First-principles data

With r2SCAN, we obtain for the Ni16MgCa2(10-11) surface (R3m) a specific surface energy of 1.75 J m⁻².
Calculations on the (010) surface of Nb4B3C2 (Cmcm) with r2SCAN yield a specific surface energy of 1.57 J m⁻².
Calculations on the (101) surface of MnNi2 (Immm) with r2SCAN yield a specific surface energy of 1.95 J m⁻².
Calculations on the GaZn2O2N(10-10) surface (P63mc) with r²SCAN+rVV10 yield a specific surface energy of 1.64 J m⁻².